We ran LDA on cubic MgPo (magnesium polonide) (space group F-43m, #216) and found that its me* is 0.08 m_0.

We ran PBEsol on orthorhombic tantalum vanadium oxide TaVO5 (space group Pmc2_1, #26) (+1.5% biaxial strain parallel to (001)) and found that its me* is 1.56 m_0.

When trigonal lanthanum yttrium aluminum oxide La3Y2AlO9 (space group P3m1, #156) is calculated with PBEsol, the me* is 0.84 m_0.

When CdAlNO (space group Pmc21) (on the lattice of ZnAlNO) is calculated with TASK, the me* is 0.30 m_0.

We ran HSE06 on orthorhombic Au1 F6 I1 (space group Immm, #71) (remark: doubtful) and found that its me* is 0.56 m_0.

We ran rVV10 on monoclinic C6H18SSi2 (space group C2/c, #15) and found that its me* is 0.53 m_0.

We ran mBEEF on orthorhombic As1 Ca1 Mg1 P1 Sr1 (space group Cmc2_1, #36) (+2.4% biaxial strain parallel to (100)) and found that its me* is 0.42 m_0.

When orthorhombic As1 P1 Sr1 (space group Pna2_1, #33) is calculated with GLLB-SC, the me* is 0.88 m_0.